Calculated properties

| crystal | space group | system | functional | theoretical band gap [eV] |
|---|---|---|---|---|
| Al₃InSnO₈ | Cm | - | r2SCAN0 | 5.9 |
| YRuAl | P6̄m2 | fixed YRuGa cell | DFT (LDA) | 0.0 |